Computed values

Na7LiPt8As8S16 in P1, no. 1 by r2SCAN → vertical energy spacing from the valence band edge to the next band below 0.01 eV
dolomite-type MgSn(BO3)2 by a calculation of effective masses (r2SCAN on HSE06's structure, without spin-orbit coupling) → vertical energy spacing from the valence band edge to the next band below 0.19 eV
GaAl2N3 in Cmc2_1, no. 36 by a calculation of effective masses (r2SCAN on HSE06's structure, without spin-orbit coupling) → vertical energy spacing from the valence band edge to the next band below 0.11 eV